Calculated properties

Compound & Space group & System & Theory & Remark & net magnetization [μB/atom] \\
\hline
MnFeCo6 & P4/mmm & +1.6% biaxial strain in the (110) plane & vdW-DF-cx & doubtful & 0.92 \\
La2RuAlO6 & P4/mmm & - & revPBE & doubtful & 0.07 \\
Mn4AuZn3 & P4/mmm & +1% uniaxial strain along [100], other dimensions held & GGA-PBEsol & - & 1.75 \\
monoclinic nickel tungstate & - & magnetic moments reversed on every other (001) plane & HSE & - & 0.00 \\